C15b Laves phase CaMgNi4 by GGA-PBEsol (remark: without LO-TO splitting) → maximum zone-center phonon frequency (no LO-TO splitting) 299 cm-1
L10 NiFe (P4/mmm), +1.2% shear strain between [001] and [100] by GGA-PBEsol (remark: without LO-TO splitting) → maximum zone-center phonon frequency (no LO-TO splitting) 299 cm-1
Ca2Co2BSi (Immm), -1% biaxial strain in the (100) plane by PET-OMAD-S (machine-learned potential) (remark: without LO-TO splitting) → maximum zone-center phonon frequency (no LO-TO splitting) 823 cm-1
rock-salt ScS (Fm-3m), +1.2% uniaxial strain along [110] by GGA-PBEsol (remark: without LO-TO splitting) → maximum zone-center phonon frequency (no LO-TO splitting) 327 cm-1
BaSr3S4 (P4/mmm) by PET-OMat-S (machine-learned potential) (remark: without LO-TO splitting) → maximum zone-center phonon frequency (no LO-TO splitting) 247 cm-1
monoclinic SnTaNbO6 (Cm) by GGA-PBEsol (remark: without LO-TO splitting) → maximum zone-center phonon frequency (no LO-TO splitting) 806 cm-1
tetragonal BAl2PAs2 (I-4m2) by DFT-LDA (remark: without LO-TO splitting) → maximum zone-center phonon frequency (no LO-TO splitting) 599 cm-1
rhombohedral CdPbF6 (R-3), (0001)-plane biaxial strain: +3% by DFT-LDA (remark: without LO-TO splitting) → maximum zone-center phonon frequency (no LO-TO splitting) 512 cm-1
InAlSe2 (C2/m), on the lattice of InAlS2 by PET-OMAD-S (machine-learned potential) (remark: without LO-TO splitting) → maximum zone-center phonon frequency (no LO-TO splitting) 467 cm-1
trigonal lanthanum yttriate (P-3m1), -1% [0001] uniaxial strain by GGA-PBEsol (remark: without LO-TO splitting) → maximum zone-center phonon frequency (no LO-TO splitting) 549 cm-1
trigonal Al6P2AsSb3 (P3m1) by GGA-PBEsol (remark: without LO-TO splitting) → maximum zone-center phonon frequency (no LO-TO splitting) 430 cm-1
Ti3Mo2 (R-3m) by GGA-PBEsol (remark: without LO-TO splitting) → maximum zone-center phonon frequency (no LO-TO splitting) 251 cm-1
Cu2GeS3 (Imm2), +2.4% uniaxial strain along [001] by GGA-PBEsol (remark: without LO-TO splitting) → maximum zone-center phonon frequency (no LO-TO splitting) 385 cm-1
CS14 (R-3m), at 4.5 GPa by rVV10 (remark: without LO-TO splitting) → maximum zone-center phonon frequency (no LO-TO splitting) 1486 cm-1
tetragonal Ir2CuAl (P4mm) by PET-MAD-S 1.6 (machine-learned potential) (remark: without LO-TO splitting) → maximum zone-center phonon frequency (no LO-TO splitting) 334 cm-1
rhombohedral RbLuTe2 (R-3m) by r²SCAN (remark: without LO-TO splitting) → maximum zone-center phonon frequency (no LO-TO splitting) 144 cm-1
tetragonal Lu3RhNi2 (P4/mmm), same cell size and shape as Sc3RhNi2 by r²SCAN (remark: without LO-TO splitting) → maximum zone-center phonon frequency (no LO-TO splitting) 187 cm-1
orthorhombic Be2Cd3SSe4 (Imm2) by r²SCAN (remark: without LO-TO splitting) → maximum zone-center phonon frequency (no LO-TO splitting) 502 cm-1
monoclinic Li2Ga2SSe3 (C2) by r²SCAN (remark: without LO-TO splitting) → maximum zone-center phonon frequency (no LO-TO splitting) 364 cm-1
rhombohedral MgCd2ZnO4 (R3m) by GGA-PBEsol (remark: without LO-TO splitting) → maximum zone-center phonon frequency (no LO-TO splitting) 589 cm-1
GaInF4 (C2/c) by r²SCAN (remark: without LO-TO splitting) → maximum zone-center phonon frequency (no LO-TO splitting) 597 cm-1
rhombohedral Bi3SbSe2Te4 (R3m) by r2SCAN+D3(BJ) (remark: without LO-TO splitting) → maximum zone-center phonon frequency (no LO-TO splitting) 175 cm-1
Ga2AlP2As (P-3m1), at 6 GPa by HSE03 (remark: without LO-TO splitting) → maximum zone-center phonon frequency (no LO-TO splitting) 317 cm-1
orthorhombic lutetium orthoniobate (Pban) by SevenNet-0 (machine-learned potential) (remark: without LO-TO splitting) → maximum zone-center phonon frequency (no LO-TO splitting) 745 cm-1